Calculated properties

[r2SCAN] amorphous Ga-Zn oxide (Ga:Zn = 1:1), Ga atom (bonded to 5 O; 3.16 Å from the defect) at interstitial H (charge -1; as H on metal; nearest metals Zn at 1.6 Å, Zn at 1.7 Å, Ga at 3.2 Å, Ga at 3.2 Å and Ga at 3.5 Å) (remark: such values missed their lab check; a learned potential made the glass; usually not the lowest form at this charge; includes a lasting rearrangement of the glass): quadrupole coupling C_Q of ⁷¹Ga = 20.9 MHz, field-gradient asymmetry η = 0.66
[HSE06 on r2SCAN geometries] am-Ga2O3, Ga atom (with a share of the trapped electrons; neighbours O at 1.87, 1.88 and 1.91 Å; nearest metal Ga at 2.50 Å; 1.5 Å from the defect) at an O vacancy (charge 0; the missing O was bonded to 3 Ga; nearest metals Ga at 1.5 Å, Ga at 1.6 Å, Ga at 2.1 Å, Ga at 3.2 Å and Ga at 3.4 Å) (remark: such values missed their lab check; a learned potential made the glass): quadrupole coupling C_Q of ⁷¹Ga = -20.1 MHz, field-gradient asymmetry η = 0.54
[LAK on r2SCAN geometries] Ga-Zn-O in the amorphous phase (Ga:Zn at. ratio 2:1), Ga atom (bonded to 5 O; to 4 O without the defect; 3.88 Å from the defect) at interstitial H (charge -1; as a hydroxyl; nearest metals Ga at 2.5 Å, Zn at 2.5 Å, Zn at 2.5 Å, Zn at 2.6 Å and Ga at 2.7 Å) (remark: such values missed their lab check; a learned potential made the glass; metals trap two of the electrons; includes a lasting rearrangement of the glass): quadrupole coupling C_Q of ⁷¹Ga = 20.1 MHz
[LAK on r2SCAN geometries] amorphous phase of In-Ga-Zn-O with 1:4:1 cation stoichiometry, Ga atom (bonded to 4 O; 2.56 Å from the defect) at interstitial H (charge -1; as H on metal; nearest metals In at 1.7 Å, Ga at 2.6 Å, In at 2.7 Å, Ga at 2.8 Å and Zn at 2.8 Å) (remark: such values missed their lab check; a learned potential made the glass; usually not the lowest form at this charge): quadrupole coupling C_Q of ⁷¹Ga = -8.1 MHz
[LAK on r2SCAN geometries] In-Ga-O in the amorphous phase (In:Ga at. ratio 1:2), Ga atom (bonded to 5 O; 3.27 Å from the defect) at interstitial H (charge +1; as a hydroxyl; nearest metals Ga at 2.5 Å, In at 2.9 Å, In at 2.9 Å, Ga at 3.0 Å and Ga at 3.2 Å) (remark: such values missed their lab check; a learned potential made the glass; the structure isn't a minimum in HSE06): quadrupole coupling C_Q of ⁷¹Ga = 22.4 MHz
[HSE06 on r2SCAN geometries] In-Ga-O in the amorphous phase (In:Ga at. ratio 2:1), Ga atom (bonded to 4 O; 3.58 Å from the defect) at interstitial H (charge -1; as H on metal; nearest metals Ga at 1.7 Å, In at 1.9 Å, In at 2.9 Å, In at 3.2 Å and Ga at 3.6 Å) (remark: such values missed their lab check; a learned potential made the glass; usually not the lowest form at this charge): quadrupole coupling C_Q of ⁷¹Ga = 25.3 MHz
[HSE06 on r2SCAN geometries] In-Ga-O in the amorphous phase (In:Ga at. ratio 1:5), Ga atom (bonded to 4 O at 1.81 to 1.86 Å) (the higher in coupling of 2 such), quenched sample no. 3, free of defects (remark: such values missed their lab check; a learned potential made the glass): quadrupole coupling C_Q of ⁷¹Ga = 17.0 MHz
[LAK on r2SCAN geometries] amorphous In-Ga-Zn oxide (In:Ga:Zn = 2:3:1), Ga atom (bonded to 4 O; to 5 O without the defect; 2.06 Å from the defect) at an O vacancy holding one H (charge +1; as H on metal; the missing O was bonded to 1 In, 1 Ga and 2 Zn; nearest metals Zn at 1.9 Å, Zn at 2.0 Å, Ga at 2.1 Å, In at 2.4 Å and In at 3.3 Å) (remark: such values missed their lab check; a learned potential made the glass): quadrupole coupling C_Q of ⁷¹Ga = 45.7 MHz